DFT results

When the reaction Hf(NMe2)4 → C8H23HfN4* + H* (by C-H scission; Hf(NMe2)4 = tetrakis(dimethylamido)hafnium) at a full inhibitor layer of p-toluidine (bound by toluidine → C7H8N* + ½ H2; 1.9 per nm²) on bare ruthenium(0001) (supercell area of 1.57 nm²) is calculated with r²SCAN+rVV10 (remark: an unconfirmed saddle), the r‡(C–H) for the reacting atoms is 1.77 Å, the r‡(H–Ru) for the reacting atoms is 2.07 Å and the r‡(C–Ru) for the reacting atoms is 2.57 Å.